DFT results

PSr (C2/m) by DFT-PBEsol → mean density of states in a window of roughly ±0.4 eV centred on EF 0.663 states/eV per atom, maximum zone-centre phonon frequency ω_max of the modelled cell 512.6 1/cm
CuPt₅ (P4/mmm), on the lattice of Au5Cu by DFT-r2SCAN → c-axis resistivity scaling figure of merit (ρ0λ) 12.69 10⁻¹⁶ Ω m²
GeRu₃Si₂Ti₃ (P-62m) by DFT-PBEsol → lowest zone-center optical phonon frequency (negative if imaginary) 70.63 1/cm
Al₂As₃B₂P (Cm) by DFT-PBEsol → polycrystalline longitudinal sound velocity 6.739 km/s, polycrystalline transverse sound velocity 3.991 km/s, Debye temperature derived from elastic moduli 507.2 K
Pb2Zn3S3Te2 (R3m) by SG4 → formation energy -0.33 eV atom⁻¹
AlZn (Cm) by DFT-PBEsol → calculated bandgap 0.00 eV
CFe₂Ga₂Y (P4/mmm), -1.5% biaxial strain in the (001) plane by PET-OMat-S (machine-learned potential) → ΔE vs. the undeformed cell 6.750 meV atom⁻¹, mean in-plane stress σ∥ (positive = tensile) -5.481 GPa
AlAs₂Ga₂P (I-4m2), +2% uniaxial strain along [100] by GFN1-xTB (tight binding) → ΔE vs. the undeformed cell 2.291 meV atom⁻¹, uniaxial tensile stress (negative in compression) 1.594 GPa
Nb3Ru4Cu (I4/mmm) by DFT-HSE06 (remark: without LO-TO splitting) → highest optical phonon frequency at Γ 288 1/cm
ordered Cs₁.₅K₀.₅S (P-4m2) by DFT-PBEsol → bulk modulus B 16 GPa
As₂PbZn (I-42d) by PET-OMat-S (machine-learned potential) → formation energy -0.03 eV atom⁻¹
BeZnTe2 (Pmc21) by DFT-PBEsol → bulk modulus B 55 GPa